DFT results

AuCo2CuSn2 in No. 164 by PBE → energy of formation 0.11 eV/atom
Ge3N8SiZn4 in No. 1 by MACE-MPA-0 (machine-learned potential) → energy of formation -0.33 eV/atom
S2Se2SnW in No. 10 by PET-MAD-S 1.6 (machine-learned potential) (remark: doubtful: it includes the strain energy of another functional's geometry) → energy of formation -0.43 eV/atom
BC2Li2 in No. 139 by PBE → energy of formation 0.70 eV/atom
CdGaInTe4 in No. 16 by MACE-MPA-0 (machine-learned potential) → energy of formation -0.41 eV/atom
AlCo4InRu2 in No. 166 by WC (remark: doubtful: it includes the strain energy of another functional's geometry) → energy of formation 0.08 eV/atom
NbO8Sc2Ta in No. 30 by PBEsol → energy of formation -3.16 eV/atom
Al2AsGaSb2 in No. 156 by PET-OMat-S (machine-learned potential) → energy of formation -0.19 eV/atom
Al2B2N3Sb in No. 187 by LDA (remark: doubtful: it includes the strain energy of another functional's geometry) → energy of formation 1.98 eV/atom
In8O8STe3 in P4/mmm by MACE-MPA-0 (machine-learned potential) → energy of formation -1.03 eV/atom
MnPbSe2 in No. 141 by LDA (remark: doubtful: it includes the strain energy of another functional's geometry) → energy of formation -0.19 eV/atom
CaO6SrTi2 in No. 25 by PBE → energy of formation -3.12 eV/atom
BaBeS2 in P3m1 by PBE → energy of formation -1.00 eV/atom
CdGeSc in No. 186 by PW91 (remark: doubtful: it includes the strain energy of another functional's geometry) → energy of formation -0.33 eV/atom
Al2MoTi in No. 38 by SevenNet-l3i5 (machine-learned potential) → energy of formation -0.23 eV/atom
Bi2Na in No. 227 by LDA → energy of formation -0.12 eV/atom